Calculated properties

## CdI2-type SiS2 [P-3m1]
PET-OMAD-S+D3(BJ) (machine-learned potential) results
E_form: -0.8 eV per atom
measured: SiS2 (Ibam): formation enthalpy = -250.6 kJ/mol (298 K)

## Se1 Te1 Zn2 [P3m1], under uniaxial strain of +2% in the [0001] direction
LDA results
remark: without LO-TO splitting
highest phonon wavenumber at q = 0 (without LO–TO splitting): 213 1/cm

## C2 Te1 Zn5 [P-62m], -3% biaxial (0001) strain at constant perpendicular cell length
PBE results
half-trace of the in-plane stress tensor (compression negative): -5.338 GPa

## C1 Ge1 Si2 [P3m1]
GFN1-xTB (tight binding) results
volume: 17 Å³/atom

## Co3 Fe2 Pt1 [Cmmm], -1% equibiaxial strain in (001)
PBE results
calculated bandgap energy: 0.0 eV

## In1 Na2 Pb1 [F-43m]
PBEsol results
volume: 27 Å³/atom

## Pb3 Sn1 [P3m1], external pressure of 0.5 GPa
LDA results
volume change: -1.354 %

## O6 Pb2 Sn1 Ti1 [P4/mmm], at the lattice parameters of Ba2TiSnO6
PBE0 results
calculated bandgap energy: 3.8 eV

## Cd4 Mg2 S3 Se3 [P3m1], external pressure of 8 GPa
GLLB-SC results
CBM effective mass: 0.20 m₀

## KNaFeF4 [Amm2]
PBEsol results
calculated bandgap energy: 0.3 eV

## Hf1 P1 Te2 Ti1, nanosheet
rev-vdW-DF2 results
average DOS within approximately ±0.2 eV of the Fermi level: 0.421 states/eV per atom

## Cd1 O2 Zn1 [Cm], P1 site ordering, fraction of unlike pairs = 54%
LDA results
remark: doubtful: it includes the strain energy of another functional's geometry
ΔE relative to the Cm ordered structure (58% unlike pairs): 6.177 meV per atom

## NiCuSn2 [Pmma]
PBEsol results
mass density: 8.565 g/cm³
⟨d_NN⟩: 2.544 angstrom
cell parameter a: 5.021 angstrom
lattice parameter b: 3.983 angstrom
c lattice constant: 6.974 angstrom
⟨d⟩ from the Ni site to its 8 NNs: 2.565 angstrom

## Co1 Cu1 Ta2 [P4/mmm]
PBE results
average DOS within approximately ±0.2 eV of the Fermi level: 0.914 states/eV per atom
⟨v_F⟩: 4.149 10⁵ m/s

## Al1 Ga1 La2 O6 [R-3]
PBE results
remark: doubtful: it includes the strain energy of another functional's geometry
E_form: -3.0 eV per atom

## Ga4 S2 Se1 Te1 [P3m1], under uniaxial strain of -2% in the [1-100] direction
PBE+D3(BJ) results
cell parameter a: 3.725 angstrom
c lattice constant: 15.81 angstrom
mass density: 4.743 g/cm³
⟨d_NN⟩: 2.435 angstrom
minimum first-shell distance around Se: 2.466 angstrom
maximum first-shell Se–neighbour separation r_max: 2.479 angstrom